DFT results

1. TaNbN (space group P4/nmm): BEEF-vdW density of states within about 0.2 eV of the Fermi energy 0.591 states/eV per atom, modulus of rigidity (Hill average) 108.0 GPa, aggregate Young's modulus Y (VRH) 283.4 GPa, elastic constant C11 421.6 GPa, elastic constant C12 166.2 GPa, elastic constant C13 181.9 GPa
2. Hf2IrSi2 (space group C2/m, No. 12): r2SCAN density of states within about 0.2 eV of the Fermi energy 0.421 states/eV per atom
3. Hf5N4 (space group I4/m), -1.2% biaxial strain in the (110) plane: mBEEF (remark: doubtful: the k-mesh, or the interpolation on it, may be too coarse) density of states within about 0.2 eV of the Fermi energy 0.432 states/eV per atom
4. B20 MnSi (space group P2_13, No. 198): LDA density of states within about 0.2 eV of the Fermi energy 0.896 states/eV per atom, spin polarization near the Fermi level -14.46 %, largest local spin magnetic moment μ_spin 0.763 Bohr magnetons [expt.: ordered moment = 0.4 μB (B20, for Mn, approximate, helical ordered state)]
5. Rh2Pd2SbAs (space group P4mm): r2SCAN density of states within about 0.2 eV of the Fermi energy 0.149 states/eV per atom
6. rock-salt CoO (space group Fm-3m), -0.8% biaxial strain in the (110) plane: LAK (remark: not the ground state) density of states within about 0.2 eV of the Fermi energy 1.707 states/eV per atom, average Fermi velocity 0.922 10⁵ m/s, spin polarization near the Fermi level -99.98 %, largest local spin magnetic moment μ_spin 2.702 Bohr magnetons [expt.: unstrained CoO (Fm-3m): ordered moment = 3.8 μB (for Co, bulk)]
7. Sc4FeAl3 (space group P4/mmm, No. 123), +1.6% (001) biaxial strain: LDA density of states within about 0.2 eV of the Fermi energy 0.434 states/eV per atom
8. Pd5Mg (space group P-62m, No. 189): HSEsol density of states within about 0.2 eV of the Fermi energy 0.754 states/eV per atom
9. CrV2MoN4 (space group P-3m1, No. 164), -1% (0001) biaxial strain: PBEsol density of states within about 0.2 eV of the Fermi energy 0.371 states/eV per atom, strain energy 4.446 meV atom⁻¹, average of the two in-plane principal stresses (tension taken as positive) -8.109 GPa
10. TaMnNi6 (space group P4/mmm, No. 123): PBEsol density of states within about 0.2 eV of the Fermi energy 0.387 states/eV per atom, spin polarization near the Fermi level 34.55 %, largest local spin magnetic moment μ_spin 3.411 Bohr magnetons, magnetocrystalline anisotropy energy (MAE, easy axis positive) 0.004 meV atom⁻¹, magnetocrystalline anisotropy energy density (positive for an easy axis) 0.049 MJ/m³, atomic orbital magnetic moment (most magnetic element) 0.022 Bohr magnetons
11. WAg2Ni2 (space group C2/m, No. 12): r2SCAN density of states within about 0.2 eV of the Fermi energy 0.368 states/eV per atom
12. Ni2GeSi (space group Pmc2_1, No. 26), +0.8% uniaxial deformation along [100]: PBEsol (remark: doubtful: the k-mesh, or the interpolation on it, may be too coarse) density of states within about 0.2 eV of the Fermi energy 0.272 states/eV per atom
13. Re2SSeTe2 (space group P3m1): rev-vdW-DF2 density of states within about 0.2 eV of the Fermi energy 0.917 states/eV per atom
14. Ca2Pd2GaSn3 (space group Cm, No. 8): LDA density of states within about 0.2 eV of the Fermi energy 0.366 states/eV per atom
15. CdO (space group Fm-3m, No. 225), ε_biax = +2% in the (001) plane, all other strains zero: r2SCAN density of states within about 0.2 eV of the Fermi energy 0.079 states/eV per atom, strain energy 9.644 meV atom⁻¹, average of the two in-plane principal stresses (tension taken as positive) 5.814 GPa
16. C49 HfGe2: PBEsol density of states within about 0.2 eV of the Fermi energy 0.265 states/eV per atom
17. A15 V3Ge (space group Pm-3n), +5.4% shear strain between [110] and [001]: HSE06 density of states within about 0.2 eV of the Fermi energy 0.800 states/eV per atom, strain energy 3.900 meV atom⁻¹, shearing stress (τ) 2.345 GPa
18. NaTlRuF6 (space group F-43m, No. 216): SOGGA11 (remark: doubtful: the average over energy may be far from the value at the Fermi level itself, and can even change the other way) density of states within about 0.2 eV of the Fermi energy 0.874 states/eV per atom
19. BeHgGe2N4 (space group C222, No. 21): PBEsol density of states within about 0.2 eV of the Fermi energy 0.158 states/eV per atom
20. Ta2Se3 (space group P21/m), +1.5% biaxial strain in the (100) plane: MS-PBEl density of states within about 0.2 eV of the Fermi energy 0.436 states/eV per atom
21. SiGa (space group I-4m2, No. 119): r2SCAN density of states within about 0.2 eV of the Fermi energy 0.402 states/eV per atom
22. Rb2Cd2PAs (space group P3m1, No. 156), constrained to the Rb2Ge2PAs lattice: LDA density of states within about 0.2 eV of the Fermi energy 0.734 states/eV per atom
23. Sb5Se2 (space group I4/mmm, No. 139): r²SCAN+D3(BJ) (remark: doubtful) density of states within about 0.2 eV of the Fermi energy 0.470 states/eV per atom
24. Pd3In2 (space group P-3m1, No. 164): AM05 density of states within about 0.2 eV of the Fermi energy 0.455 states/eV per atom
25. Y2Au3Si (space group Pmm2): vdW-DF-C09 density of states within about 0.2 eV of the Fermi energy 0.458 states/eV per atom
26. 1T-PtSe2 (space group P-3m1, No. 164), +0.5% uniaxial deformation along [11-20]: MN12-L density of states within about 0.2 eV of the Fermi energy 0.069 states/eV per atom
27. Fe3CoPdMn (space group P3m1, No. 156): LDA density of states within about 0.2 eV of the Fermi energy 1.365 states/eV per atom, spin polarization near the Fermi level 5.32 %, largest local spin magnetic moment μ_spin 2.270 Bohr magnetons, magnetocrystalline anisotropy energy (MAE, easy axis positive) -0.018 meV atom⁻¹, magnetocrystalline anisotropy energy density (positive for an easy axis) -0.260 MJ/m³, atomic orbital magnetic moment (most magnetic element) 0.022 Bohr magnetons
28. Nb3W3Mo2 (space group Cmm2, No. 35): PBEsol density of states within about 0.2 eV of the Fermi energy 0.571 states/eV per atom
29. CdSnO2 (space group I-42d), on the lattice of CdZnO2: r2SCAN density of states within about 0.2 eV of the Fermi energy 0.240 states/eV per atom
30. Sn2GePb (space group I-42d, No. 122), -0.75% uniaxial deformation along [001]: PBEsol density of states within about 0.2 eV of the Fermi energy 0.108 states/eV per atom, strain energy 0.259 meV atom⁻¹, axial stress under uniaxial loading (tensile positive) -0.289 GPa
31. WNiP (space group P-62m, No. 189): LDA density of states within about 0.2 eV of the Fermi energy 0.700 states/eV per atom
32. V2AlC MAX phase (space group P63/mmc): PBEsol (remark: doubtful: the average over energy may be far from the value at the Fermi level itself, and can even change the other way) density of states within about 0.2 eV of the Fermi energy 0.548 states/eV per atom